First-principles data

OsLa2SiAs in P4/nmm by r2SCAN => formation energy -1.15 eV atom⁻¹